Computed values

Task: estimate the SevenNet-l3i5 (machine-learned potential) result for Nb3VC2Si2 [Pm].
Answer: shear modulus (Hill average) 71.39 GPa, Young's modulus (Hill average) 188.2 GPa, Poisson's ratio (Hill average) 0.318, longitudinal speed of sound in a polycrystal 6.519 km/s, transverse speed of sound in a polycrystal 3.369 km/s and elastic Debye temperature 471.3 K

Task: estimate the PET-OMat-S (machine-learned potential) result for D022 WNi3.
Answer: shear modulus (Hill average) 89.16 GPa, Young's modulus (Hill average) 238.1 GPa, elastic constant C11 309.9 GPa, elastic constant C12 225.5 GPa, elastic constant C13 193.1 GPa and elastic constant C33 327.7 GPa